DFT results

1. Cu3BiS4 (I-42m), Co substituting for Cu (site 1 of 2), 16.7% Co: HSE06 density of states N(E) averaged over approximately EF ± 0.4 eV 0.302 states/eV per atom
2. Cd4MgS3Se2 (Cm): r²SCAN electron band mass 0.16 mₑ
3. Ga5AlSn (P4/mmm), Pb substituting for Sn, 1 in 4: PBEsol density of states N(E) averaged over approximately EF ± 0.4 eV 0.392 states/eV per atom
4. Y2I3 (C2/m), zirconium incorporated on the yttrium sublattice (9-fold site), 1 in 12: rVV10 energy of substitution 1.24 eV